1. rhombohedral Ga4 Ir2 Sc1 [R-3m, no. 166]: MACE-MPA-0 (machine-learned potential) (remark: without LO-TO splitting) ω_max(Γ) 254 cm⁻¹
2. cubic Sn1 U1 [Pm-3m, no. 221]: rVV10 (remark: without LO-TO splitting) ω_max(Γ) 122 cm⁻¹
3. Cd2AlNS2 [Cmc21]: PET-MAD-S 1.6 (machine-learned potential) (remark: without LO-TO splitting) ω_max(Γ) 822 cm⁻¹
4. Ni3GeS4 [Pmm2]: GGA-PBEsol (remark: without LO-TO splitting) ω_max(Γ) 370 cm⁻¹